First-principles data

formula; space group; case; observed; functional; remark; result
barium zirconium titanium oxide (Ba3ZrTi2O9); Amm2; +2% biaxial strain in the (100) plane; -; PET-MAD-S 1.6+D3(BJ) (machine-learned potential); -; "energy difference ΔE with respect to the unstrained lattice 6.689 meV/atom; mean biaxial stress (tension positive) 3.679 GPa"
intermetallic AuPb4; Ccce; +1.5% shear strain between [100] and [001]; -; PBEsol; doubtful; energy difference ΔE with respect to the unstrained lattice 0.252 meV/atom
calcium chloride; Fm-3m; +3.38% shear strain between [110] and [001]; unstrained CaCl2 (Pnnm): band gap = 10.5 eV (single crystal, XPS and quantum yield); GW (G0W0 from PBE); -; calculated minimum vertical band gap 7.747 eV
Cs2Cd3N2Se; P6/mmm; -; -; PET-OMat-S+D3(BJ) (machine-learned potential); -; "C11 48.47 GPa; C12 72.49 GPa; C13 5.00 GPa; C33 27.95 GPa; C44 -10.95 GPa"